Computed values

At the r²SCAN+rVV10 level, a neutral Cd vacancy in Cd2SeS in I-42d (Cd-rich) shows a defect formation energy of 3.9 eV.
According to r2SCAN, a neutral vacancy on the Ca sublattice (V_Ca) in CaNi2Si (calcium nickel silicide) in P63/mmc, hexagonal (at the Ca-rich extreme) has a defect formation energy of 3.2 eV.
At the r2SCAN level, a neutral vacancy on the H sublattice (V_H) in LiH2C5O4 in P-1, triclinic (2i site at (0.35, 0.44, 0.33), H-rich conditions) shows a defect formation energy of 2.5 eV.
At the r2SCAN level, a neutral C vacancy in α-Ta2C in P-3m1 (C-rich) shows a defect formation energy of 3.5 eV.